Simulation summary

Formula & Space group & System & Theory & Bulk modulus [GPa] & experiment \\
\hline
GeInBiSe & P3m1 & - & MACE-MPA-0+D3(BJ) (machine-learned potential) & 37 & - \\
Au$_{2}$ZnGeTe$_{4}$ & I$\bar{4}$, no. 82 & - & PET-OMat-S (machine-learned potential) & 44 & - \\
HfAuGa & F-43m & - & PET-MAD-S 1.6 (machine-learned potential) & 130 & - \\
KNaCu2Se2 & P-3m1 & - & optB88-vdW & 41 & - \\
Zr2HfTiSi4 & P21 & 2 + 2 superlattice & PET-MAD-S 1.6 (machine-learned potential) & 134 & - \\
Cs2TeSeS4 & P1 & - & PET-OMAD-S (machine-learned potential) & 15 & - \\
B1 InAs & - & - & MACE-MPA-0 (machine-learned potential) & 63 & bulk modulus = 40.6 GPa (rock-salt, high-pressure phase, extrapolated to zero pressure, EDXD) \\
Zr$_{2}$CuAsP & P3m1, no. 156 & (2,2) superlattice & DFT-PBEsol & 142 & - \\
Mg2HgAs2 & P3m1 & - & DFT-PBEsol & 59 & - \\
ordered Sn$_{0.5}$Ge$_{0.5}$O$_{2}$ & Cmmm, no. 65 & (1,1) superlattice & DFT-PBEsol & 210 & - \\
wolframite-type MgMoO4 & P2/c & - & SevenNet-0 (machine-learned potential) & 120 & - \\
Sr$_{2}$H$_{2}$O$_{2}$ClBr & P3m1, no. 156 & - & MACE-MPA-0 (machine-learned potential) & 34 & - \\